Calculated properties

We ran DFT-r2SCAN on BaSrPd2In4 [No. 38] and found that its B_0 is 46 GPa. When Ta3Fe [P21/m] is calculated with DFT-r2SCAN, the total magnetic moment per atom is 0.06 μ_B/atom.